* I-covered (0.6 per nm²) rearranged C54-TiSi₂(001), starting from the bare surface, surface unit cell of 1.57 nm²: RPBE//r²SCAN+rVV10 electronic work function 4.37 eV, ΔWF vs. unmodified surface 0.07 eV
* trigonal Ta₂N (space group P3̄m1), freestanding (101̄0) thin film (t = 0.44 nm), 5 atomic planes thick, tantalum outermost on each side, initially 0.89 Å from the tantalum plane beneath: PBEsol on rescaled r²SCAN geometries (remark: this method missed its lab check on elements' work functions) workfunction ϕ 4.58 eV
* AuAl2 (space group Fm-3m), free-standing 1.73 nm thick (111) film, 15 atomic layers, both faces Al-terminated and cut 0.87 Å above the next Au layer: RPBE on rescaled r²SCAN geometries (remark: this method missed its lab check on elements' work functions) workfunction ϕ 4.30 eV